P-4m2 Ga2AsP(112) [zincblende (110)] on P-4m2 AlGaAs2(112) [zincblende (110)], fit 3 by r²SCAN+rVV10 → work of separation 1.86 J/m2, closest approach of atoms across the junction 2.38 angstrom, interface dipole energy 0.06 eV